| formula | space group | case | lab value | theory | remark | formation energy per atom [eV atom⁻¹] |
|---|---|---|---|---|---|---|
| SnNbVS6 | Cm, monoclinic | freestanding sheet, 1 ML | - | r2SCAN | doubtful: it includes the strain energy of another functional's geometry | -0.87 |
| Cs2FI | P4/mbm, tetragonal | - | - | PET-MAD-S 1.6 (machine-learned potential) | - | -2.32 |
| Si5GeAs3P3 | - | freestanding sheet | - | PET-OMAD-S (machine-learned potential) | - | -0.07 |
| α-tin(II) selenide | - | - | formation enthalpy = -88.7 kJ/mol (298.15 K) | MACE-MPA-0 (machine-learned potential) | doubtful: it includes the strain energy of another functional's geometry | -0.44 |
| double perovskite MgLa2TiO6 | - | - | - | PBE | doubtful: it includes the strain energy of another functional's geometry | -3.18 |
| LuLaB8 | Pmc21, orthorhombic | - | - | LDA | doubtful: it includes the strain energy of another functional's geometry | -0.56 |
| ordered NiGe0.5Si0.5 | P21, monoclinic | - | - | PBE | doubtful: it includes the strain energy of another functional's geometry | -0.23 |
| Ce3ZrO8 | Pm-3m | - | - | MACE-MPA-0 (machine-learned potential) | - | -3.56 |
| PdPt3S4 | Fmmm, orthorhombic | - | - | MACE-MPA-0 (machine-learned potential) | - | -0.43 |
| CaMg4Hf | P-6m2, hexagonal | - | - | PBE | - | 0.13 |
| Nb2C (niobium subcarbide) | P-3m1, trigonal | - | Nb2C (β, hexagonal): formation enthalpy = -195.1 kJ/mol (298 K) | PBEsol | doubtful: it includes the strain energy of another functional's geometry | -0.55 |
| ordered HfTa0.75Nb0.25Re | P2/m, monoclinic | - | - | PBEsol | - | -0.33 |
| ordered Ta0.75Nb0.25W | Pmmm, orthorhombic | - | - | PET-OMat-S (machine-learned potential) | - | -0.06 |
| Pt3CoSi4 | Cmc21, orthorhombic | - | - | PBEsol | - | -0.73 |
| B33 NiTi | - | - | NiTi (phase not stated): formation enthalpy = -67.8 kJ/mol | PET-OMat-S (machine-learned potential) | - | -0.40 |
| RuP (ruthenium monophosphide) | Pnma, orthorhombic | - | - | PBEsol | - | -0.64 |
| W2MoTe2S2Se2 | - | freestanding sheet | - | PET-MAD-S 1.6+D3(BJ) (machine-learned potential) | - | -0.52 |
| PdNiAg2 | Pmmm, orthorhombic | - | - | PET-OMat-S (machine-learned potential) | - | 0.12 |
| Nb2VCN2 | I4/mmm | - | - | r2SCAN | - | -1.00 |
| InGaAl4N6 | Cm | - | - | LAK | doubtful: it includes the strain energy of another functional's geometry | -1.17 |
| ZrBe5 | R32, rhombohedral | - | - | r2SCAN | - | 0.36 |
| CdHgZnTe3 | P3m1, trigonal | - | - | PBE+D3(BJ) | doubtful: it includes the strain energy of another functional's geometry | -0.26 |
| Th2Al | I4/mcm, tetragonal | - | - | MACE-MPA-0 (machine-learned potential) | - | -0.23 |
| TaWTi6C8 | P2/m, monoclinic | - | - | PBEsol | - | -0.81 |